LDA gives LaYAl4 in I-4m2, tetragonal (remark: doubtful: it includes the strain energy of another functional's geometry) a mixing energy relative to YAl2 and LaAl2 in the Fd-3m structure of 26.34 meV/atom.